Calculated properties

DFT-r2SCAN run on Sr2CaBiO6 (P21/c) finished: elastic stiffness constant C46 = 0.2 GPa
DFT-r2SCAN run on Ag2Pd3Se6 (C2/m, monoclinic) finished: absorptive part of the interband relative permittivity at 0.5 eV = 57, absorptive part of the interband relative permittivity at 0.75 eV = 36, absorptive part of the interband relative permittivity at 1 eV = 46, absorptive part of the interband relative permittivity at 1.25 eV = 31, absorptive part of the interband relative permittivity at 1.5 eV = 25, absorptive part of the interband relative permittivity at 2 eV = 18